First-principles data

When PbZr2SnO8 (Cmm2) is calculated with TPSS, the theoretical band gap is 1.6 eV.

We ran SevenNet-0 (machine-learned potential) on Ag2Al5 (R-3m) and found that its elastic tensor component C44 is 22.35 GPa, its Poisson's ratio (Voigt–Reuss–Hill average) is 0.386, its longitudinal sound velocity vl (polycrystalline) is 4.817 km s⁻¹, its transverse acoustic velocity vT in polycrystalline form is 2.075 km s⁻¹ and its elastic Debye temperature θD is 271.9 K.